First-principles data

We ran GGA-PBEsol on trigonal PuTa2Rh9 [#164] (remark: doubtful: the cells may be in different spin or electronic states, so their differences needn't come from the stated change) and found that its PuRh3–TaRh3 mixing energy (Pm-3m endmembers as reference) is -57.43 meV atom⁻¹.